At the HSE06 hybrid DFT level, iron at the aluminum position in α-aluminum(III) oxide in R-3c, No. 167 (charge +2, spin 3/2, about C3 symmetry, nucleus: Al with 6 O at 1.82 to 2.03 Å, 2.84 Å from the atom with the most spin, mean of 3 alike) (remark: the isotropic part lacks core polarization) shows a smallest-magnitude principal value of the ²⁷Al hyperfine tensor of 2.32 MHz, an intermediate-magnitude principal value of the ²⁷Al hyperfine tensor of 2.33 MHz and an aluminum-27 A-tensor principal value with the largest magnitude of 5.66 MHz.